DFT results

We ran r2SCAN on VFeB3 (Cmcm) and found that its volume per atom is 7.8 Å3/atom. We ran r2SCAN+U on Ce3NaBr8 (No. 166) and found that its volume per atom is 36.2 Å3/atom.